Simulation summary

compound & system & theory & remark & oxygen-17 quadrupolar coupling C_Q [MHz] & electric-field-gradient (EFG) asymmetry η \\
\hline
InGaZnO4 (amorphous, low density, 4.75 g/cm³) & O atom (neighbours Ga at 1.83 Å (which has 4 O), Ga at 1.87 Å (4 O), Zn at 2.02 Å (4 O); 2.53 Å from the defect) at an O vacancy holding one H (charge -1; as H on metal; the missing O was bonded to 2 In and 1 Zn; nearest metals In at 2.1 Å, In at 2.1 Å, Zn at 2.2 Å, Zn at 2.7 Å and Zn at 3.6 Å) & HSE06 on r²SCAN geometries & such values missed their lab check; a learned potential made the glass; metals trap two of the electrons, and in HSE06 such forms are almost never as stable as charge +1 & 4.63 & 0.58 \\